Compound, System, Theory, Remark, Result
otherwise clean (2×1)-Si(001) with a lone Ge atom right below the active site, "reaction BH2* → BH* + H* (decomposition of an adsorbed fragment; the group's H moves to a surface Si atom that is three or more bonds from its site, and its B atom bonds to a surface Si atom that is two bonds from its site) at the two atoms of one dimer (Si-BH2 and Si-H), surface supercell of 2.36 nm²", transition-state theory on HSE06-D3(BJ)//r2SCAN+rVV10, r2SCAN+rVV10 missed its lab check on barriers; a spin crossing wasn't calculated; a structure isn't fully relaxed; the path was followed in a higher electronic state; the surface rearranged as it relaxed, log10 of the rate constant of crossing the barrier in s⁻¹ (400 °C) -1.7; log10 of the rate constant of crossing the barrier in s⁻¹ (600 °C) 1.9; log10 of the rate constant of crossing the barrier in s⁻¹ (800 °C) 4.1; log10 of the rate constant of crossing the barrier in s⁻¹ (1000 °C) 5.6
"Cl-covered Si(001)-2×1, strained by +3.0% in its plane", "reaction SiCl2(g) + Cl* → SiCl3* (insertion in a surface bond) at a surface Si atom, 2.51 nm² cell", transition-state theory on ωB97M-V//r2SCAN+rVV10, not checked against measurements, "log10 of the rate constant of crossing the barrier in s⁻¹ (from the adsorbed state, 800 °C) 9.4"
α-cristobalite SiO2(101) with 4.9 single Si-OH groups per nm², "reaction O-MoOCl3* + H2O → O-MoCl3(OH)2* (addition across a double bond; following O-H* + MoOCl4 → O-MoOCl3* + HCl; the grafted Mo is bonded to one O of the surface), surface supercell of 1.63 nm²", transition-state theory on RPBE//r2SCAN+rVV10, not checked against measurements; a higher saddle may lie on the way, "log10 of the rate constant of crossing the barrier in s⁻¹ (from the adsorbed state, 300 °C) -0.8; log10 of the rate constant of crossing the barrier in s⁻¹ (from the adsorbed state, 400 °C) 1.1"